DFT results

1. V2MgO6 [C2/m]: r²SCAN (remark: doubtful) CBM effective mass 2.81 mₑ
2. Rb2ZnGe [Cmcm]: HSE03 computed Eg 0.66 eV
3. AlMo4W2Ti [R-3m], neutral Ti vacancy (VTi), 32-atom cell, from the pure elements: MACE-MPA-0 (machine-learned potential) E_f 3.71 eV
4. V5Cr [Cmmm], Mn substituting for V (site 2 of 3), 20% Mn: HSE average DOS within approximately ±0.4 eV of the Fermi level 0.639 states/eV per atom
5. Al7Ag4Ca3 [P-1], neutral Ca vacancy (VCa) (17-fold site), 28-atom cell, from the pure elements: r²SCAN+D3(BJ) E_f 2.76 eV
6. LaCoGe2 [Cmcm]: LDA average DOS within approximately ±0.2 eV of the Fermi level 0.598 states/eV per atom
7. Ba2Se3 [I41md]: r²SCAN computed maximum bandgap in the neighbourhood of the Fermi energy 1.020 eV, computed energy gap between occupied and unoccupied states 1.020 eV
8. GaIrSc [P-62m]: r²SCAN+SOC average DOS within approximately ±0.2 eV of the Fermi level 0.611 states/eV per atom
9. Y6C2N [C2/m], (010) surface plane, 7.1 Å film: r²SCAN E_vac − EF 2.92 eV
10. Fe3ZrGe2 [P63/mmc], neutral Fe vacancy (VFe) (14-fold site), 36-atom cell: r²SCAN average DOS within approximately ±0.4 eV of the Fermi level 0.638 states/eV per atom, spin polarization P close to the Fermi level -9.94 %, largest on-site spin moment 2.859 μB
11. TlCdCsCl6 [P312], (11-20) surface plane, 13.6 Å film: GGA-PBEsol surface energy γ 0.13 J m⁻²
12. Zr2TiSe6 [P-31m]: HSE06+D3 computed Eg 0.68 eV
13. GdCu2Ge2 [I4/mmm], (100) surface, 8.1 Å film: PET-OMat-S (machine-learned potential) surface energy γ 1.30 J m⁻²
14. YCd15Se16 [Im-3m]: r²SCAN average DOS within approximately ±0.4 eV of the Fermi level 0.065 states/eV per atom
15. HgGeSe [Pmn21], (110) surface plane, 16.6 Å film: LDA electron affinity 4.72 eV
16. Pb3Au [I-42m], (110) surface plane, 8.5 Å film: GGA-PBEsol surface energy γ 0.52 J m⁻²